{"formula": "P(OEt)3 adsorbed on bare Cu(111)", "case": "0.67 intact molecules per nm²", "xc": "rev-vdW-DF2", "shortest bond from adsorbate P to surface Cu [Å]": 2.24}